compound & symmetry & system & method & ΔE$_{f}$ [eV] \\
\hline
CdZn$_{3}$Te$_{4}$ & No. 115 & neutral Cd vacancy ($\mathrm{V_{Cd}}$), 32-atom cell, from the pure elements & DFT-PBEsol & 2.14 \\